First-principles data

crystal  space group  method  result
Au1 Ca3 N1  Pnma  r²SCAN  ρλ product along the least favorable axis 23.6 ×10⁻¹⁶ Ω m²
La2 Na2 O10 Ti3  I4/mmm  r²SCAN  2p orbital population per O atom (occupied states) 4.9; centre of gravity of the occupied O 2p states with respect to the top of the valence band -1.98 eV